- Sc6Rh7Al16 (Fm-3m): r²SCAN theoretical band gap 0.0 eV
- Ba2Cs2O3 (P21/c): r2SCAN+rVV10 theoretical band gap 2.0 eV
- GaCu2BS4 (I-4): HSE theoretical band gap 3.0 eV
- CsSe4 (Pbcm): HSE theoretical band gap 1.6 eV
- Hf3ZrO8 (I-42m): HSE theoretical band gap 6.2 eV
- Ag2NiF4 (Pbam): HSE theoretical band gap 2.7 eV
- Sc5Te2 (Cmcm), spin-paired calculation: r²SCAN theoretical band gap 0.0 eV
- BiAsTeSe2 (R3m): HSEsol theoretical band gap 0.8 eV
- cubic Sn2K2O3: GW (G0W0 from HSE06) theoretical band gap 2.7 eV
- W2Rb2O7 (C2/c): HSE theoretical band gap 6.1 eV
- Co(NO3)2·2H2O (P21/c): r2SCAN+U+rVV10 theoretical band gap 3.3 eV
- InKTe2 (I4/mcm): GW (G0W0 from r2SCAN) theoretical band gap 2.3 eV